Calculated properties

[r2SCAN+rVV10 on rescaled rev-vdW-DF2 geometries] single ruthenium solute atom on a substitutional site 2.2 Å below the (111) surface of iridium (remark: the same calculation in rev-vdW-DF2 missed its lab check on pure metals): E_f(Ru_Ir) with respect to solid Ru and Ir = -0.32 eV, energy of the impurity at this site relative to the same kind of site 4.4 Å deep (negative means more stable here) = -0.14 eV
[r2SCAN+rVV10 on rescaled rev-vdW-DF2 geometries] single indium solute atom on a substitutional site 1.2 Å below the (110) surface of copper (remark: the same calculation in rev-vdW-DF2 missed its lab check on pure metals): substitution energy of In for Cu (In referenced to gas-phase InH₃ minus 3/2 H₂, Cu to solid Cu) = -2.21 eV, energy of the impurity at this site relative to the same kind of site 3.7 Å deep (negative means more stable here) = -0.53 eV
[rev-vdW-DF2] one Br atom filling a single Al vacancy 4.4 Å beneath the Al/Ir-terminated (110) facet of IrAl (remark: this method missed its lab check on pure metals): substitution energy of Br for Al (Br referenced to gas-phase HBr minus ½ H₂, Al to solid Al) = 6.90 eV
[BEEF-vdW on rescaled rev-vdW-DF2 geometries] one Ti-for-Si substitution 0.5 Å deep in tetragonal MoSi₂(112) with Si termination, Ti does not stay on-site when relaxed (remark: the same calculation in rev-vdW-DF2 missed its lab check on pure metals): E_f(Ti_Si) with respect to solid Ti and Si = 0.09 eV, energy of the impurity at this site relative to the same kind of site 4.4 Å deep (negative means more stable here) = -0.53 eV
[BEEF-vdW on rescaled rev-vdW-DF2 geometries] Cl substituting for one Si atom at a depth of 5.4 Å in Sc-terminated ScSi(010), axes c < a < b (remark: the same calculation in rev-vdW-DF2 missed its lab check on pure metals; run without spin, though it may be magnetic): substitution energy of Cl for Si (Cl referenced to gas-phase HCl minus ½ H₂, Si to solid Si) = 1.18 eV
[rev-vdW-DF2] In-substituted Rh(100) (one host atom replaced in the top layer) (remark: this method missed its lab check on pure metals): substitution energy of In for Rh (In referenced to gas-phase InH₃ minus 3/2 H₂, Rh to solid Rh) = -3.84 eV, energy of the impurity at this site relative to the same kind of site 3.7 Å deep (negative means more stable here) = -1.60 eV
[BEEF-vdW on rescaled rev-vdW-DF2 geometries] Cl in place of one Ni atom 1.4 Å below the Al-terminated NiAl(100) surface (remark: the same calculation in rev-vdW-DF2 missed its lab check on pure metals; the clean slab may be magnetic; metastable, as the impurity lies over 1 eV lower away from the site): ΔE_sub for μ(Cl) = E(HCl gas) − ½ E(H₂ gas) and μ(Ni) = E(FM solid Ni) = 3.89 eV
[r2SCAN+rVV10 on rescaled rev-vdW-DF2 geometries] ferromagnetic Co(0001) with one Co atom at a depth of 4.0 Å replaced by Pt (remark: the same calculation in rev-vdW-DF2 missed its lab check on pure metals): substitution energy ΔE_sub (Pt source: solid Pt, Co sink: bulk ferromagnetic Co) = -0.20 eV
[RPBE on rescaled rev-vdW-DF2 geometries] one N-for-Si substitution 0.5 Å deep in tetragonal WSi₂(112) with Si termination, N does not stay on-site when relaxed (remark: the same calculation in rev-vdW-DF2 missed its lab check on pure metals): substitution energy of N for Si (N referenced to gas-phase NH₃ minus 3/2 H₂, Si to solid Si) = 2.12 eV, energy of the impurity at this site relative to the same kind of site 4.4 Å deep (negative means more stable here) = -2.28 eV
[r2SCAN+rVV10 on rescaled rev-vdW-DF2 geometries] O in place of one Si atom 4.5 Å below the Si-terminated CoSi2(111) surface, O relaxes off the site (remark: the same calculation in rev-vdW-DF2 missed its lab check on pure metals; the thin clean slab is slightly more stable with its upper planes slid; in this small cell a structure with slid planes lies lower): O_Si defect formation energy with chemical potentials from gas-phase H₂O minus H₂ for O and the elemental solid for Si = 3.09 eV
[BEEF-vdW on rescaled rev-vdW-DF2 geometries] Ni₂Si(100) (δ phase, Ni termination) with Cu on one top-plane Ni site, b < a < c setting (remark: the same calculation in rev-vdW-DF2 missed its lab check on pure metals; the clean slab may be magnetic): substitution energy ΔE_sub (Cu source: solid Cu, Ni sink: bulk ferromagnetic Ni) = 0.16 eV
[RPBE on rescaled rev-vdW-DF2 geometries] single carbon solute atom on a substitutional site 4.6 Å below the (100) surface of tungsten, C does not stay on-site when relaxed (remark: the same calculation in rev-vdW-DF2 missed its lab check on pure metals): ΔE_sub for C replacing W, with μ(C) = E(CH₄, gas) − 2 E(H₂, gas) and μ(W) = E(solid W) per atom = 4.39 eV
[rev-vdW-DF2] Zn-substituted Ru(101̄0) (one host atom replaced in the top layer) (remark: this method missed its lab check on pure metals): E_f(Zn_Ru) with respect to solid Zn and Ru = -1.02 eV, energy of the impurity at this site relative to the same kind of site 4.6 Å deep (negative means more stable here) = -1.53 eV
[BEEF-vdW on rescaled rev-vdW-DF2 geometries] one F atom filling a single Ni vacancy 0.5 Å beneath the Ni/Si-terminated (111) facet of NiSi, unit cell with b < a < c, F leaves the site during geometry optimization (remark: the same calculation in rev-vdW-DF2 missed its lab check on pure metals; a host atom moved far off its site; metastable, as the impurity lies lower away from the site): ΔE_sub for μ(F) = E(HF gas) − ½ E(H₂ gas) and μ(Ni) = E(FM solid Ni) = 0.12 eV, energy of the impurity at this site relative to the same kind of site 4.0 Å deep (negative means more stable here) = -3.13 eV
[r2SCAN+rVV10 on rescaled rev-vdW-DF2 geometries] Si-terminated C49-TiSi₂(021) with one Ti atom 1.3 Å below the surface replaced by O, axes a < c < b, O relaxes off the site (remark: the same calculation in rev-vdW-DF2 missed its lab check on pure metals; the real surface would probably be partly covered by its own adatoms): O_Ti defect formation energy with chemical potentials from gas-phase H₂O minus H₂ for O and the elemental solid for Ti = 1.97 eV, energy of the impurity at this site relative to the same kind of site 4.5 Å deep (negative means more stable here) = -1.64 eV
[BEEF-vdW on rescaled rev-vdW-DF2 geometries] Ti_Rh in RhAl(110) (Al/Rh-terminated, site depth 4.3 Å) (remark: the same calculation in rev-vdW-DF2 missed its lab check on pure metals): E_f(Ti_Rh) with respect to solid Ti and Rh = 2.37 eV
[r2SCAN+rVV10 on rescaled rev-vdW-DF2 geometries] W_Rh in RhSi(011) (structure type MnP, Si termination, depth 0.8 Å), b < a < c setting (remark: the same calculation in rev-vdW-DF2 missed its lab check on pure metals): E_f(W_Rh) with respect to solid W and Rh = 3.06 eV, energy of the impurity at this site relative to the same kind of site 3.3 Å deep (negative means more stable here) = 0.45 eV
[BEEF-vdW on rescaled rev-vdW-DF2 geometries] I in place of one Pd atom in the top plane of the Pd(100) surface, I relaxes off the site (remark: the same calculation in rev-vdW-DF2 missed its lab check on pure metals): substitution energy of I for Pd (I referenced to gas-phase HI minus ½ H₂, Pd to solid Pd) = -1.50 eV, energy of the impurity at this site relative to the same kind of site 3.9 Å deep (negative means more stable here) = -1.70 eV
[RPBE on r2SCAN geometries] Ru-site Ti in amorphous Ru₈₀P₂₀, avg. over sites (remark: not checked against measurements; a learned potential made the glass): formation energy of the substitutional atom, bulk Ti and Ru references = -1.71 eV
[PBEsol on r2SCAN geometries] Mo on Ru's site in amorphous Ru80P20, mean over sites (remark: not checked against measurements; a learned potential made the glass): formation energy of the substitutional atom, bulk Mo and Ru references = -0.48 eV
[BEEF-vdW on rescaled rev-vdW-DF2 geometries] P in place of one Nb atom 3.3 Å below the Si-terminated NbSi2(10-12) surface, P relaxes off the site (remark: the same calculation in rev-vdW-DF2 missed its lab check on pure metals; metastable, as a structure with a displaced host atom lies lower): substitution energy of P for Nb (P referenced to gas-phase PH₃ minus 3/2 H₂, Nb to solid Nb) = 3.28 eV
[r2SCAN+rVV10 on rescaled rev-vdW-DF2 geometries] As substituting for one Ta atom at a depth of 1.3 Å in Al-terminated Al₃Ta(110), As does not stay on-site when relaxed (remark: the same calculation in rev-vdW-DF2 missed its lab check on pure metals): substitution energy of As for Ta (As referenced to gas-phase AsH₃ minus 3/2 H₂, Ta to solid Ta) = 1.39 eV, energy of the impurity at this site relative to the same kind of site 4.0 Å deep (negative means more stable here) = -0.61 eV
[RPBE on rescaled rev-vdW-DF2 geometries] Ru substituting for one Mo atom at a depth of 4.1 Å in Si-terminated Mo₃Si(110) (remark: the same calculation in rev-vdW-DF2 missed its lab check on pure metals): E_f(Ru_Mo) with respect to solid Ru and Mo = 0.43 eV
[BEEF-vdW on rescaled rev-vdW-DF2 geometries] Ru/Si-terminated RuSi(110) (CsCl structure) with one Si atom at a depth of 2.1 Å replaced by I (remark: the same calculation in rev-vdW-DF2 missed its lab check on pure metals): substitution energy of I for Si (I referenced to gas-phase HI minus ½ H₂, Si to solid Si) = 5.22 eV, energy of the impurity at this site relative to the same kind of site 4.2 Å deep (negative means more stable here) = -0.07 eV
[RPBE on rescaled rev-vdW-DF2 geometries] Pt_Co in CoAl(110) (Al/Co-terminated, site depth 0.2 Å) (remark: the same calculation in rev-vdW-DF2 missed its lab check on pure metals): substitution energy ΔE_sub (Pt source: solid Pt, Co sink: bulk ferromagnetic Co) = -1.64 eV, energy of the impurity at this site relative to the same kind of site 4.1 Å deep (negative means more stable here) = -1.02 eV
[rev-vdW-DF2] single B-for-Si substitution in the surface plane of Ti₅Si₃(0001) with mixed Si/Ti termination (remark: this method missed its lab check on pure metals): substitution energy of B for Si (B referenced to gas-phase BH₃ minus 3/2 H₂, Si to solid Si) = 0.16 eV, energy of the impurity at this site relative to the same kind of site 5.1 Å deep (negative means more stable here) = 0.06 eV
[rev-vdW-DF2] substitutional Ge on one Si site 5.6 Å below the Si-terminated ZrSi₂(021) surface, axes c < a < b (remark: this method missed its lab check on pure metals): E_f(Ge_Si) with respect to solid Ge and Si = 0.14 eV
[RPBE on rescaled rev-vdW-DF2 geometries] Al in place of one Si atom in the top plane of the Si-terminated IrSi(011) surface, axes b < a < c (remark: the same calculation in rev-vdW-DF2 missed its lab check on pure metals): E_f(Al_Si) with respect to solid Al and Si = 0.10 eV, energy of the impurity at this site relative to the same kind of site 4.5 Å deep (negative means more stable here) = -0.18 eV
[r2SCAN+rVV10 on rescaled rev-vdW-DF2 geometries] Ni in place of one Mo atom 4.0 Å below the stepped Mo(321) surface (remark: the same calculation in rev-vdW-DF2 missed its lab check on pure metals): substitution energy E_sub (Ni from FM bulk Ni, Mo to bulk Mo) = 0.99 eV
[PBEsol on r2SCAN geometries] Si on W's site in amorphous W2N, mean over sites (remark: not checked against measurements; a learned potential made the glass): formation energy of the substitutional atom, bulk Si and W references = -0.81 eV
[BEEF-vdW on rescaled rev-vdW-DF2 geometries] Ni substituting for one Ta atom at a depth of 0.8 Å in Si-terminated TaSi₂(101̄2) (remark: the same calculation in rev-vdW-DF2 missed its lab check on pure metals): substitution energy E_sub (Ni from FM bulk Ni, Ta to bulk Ta) = 0.71 eV, energy of the impurity at this site relative to the same kind of site 4.2 Å deep (negative means more stable here) = -1.65 eV
[BEEF-vdW on rescaled rev-vdW-DF2 geometries] Ge in place of one Al atom 2.8 Å below the Al-terminated RuAl(100) surface (remark: the same calculation in rev-vdW-DF2 missed its lab check on pure metals): E_f(Ge_Al) with respect to solid Ge and Al = 0.74 eV, energy of the impurity at this site relative to the same kind of site 5.8 Å deep (negative means more stable here) = 0.16 eV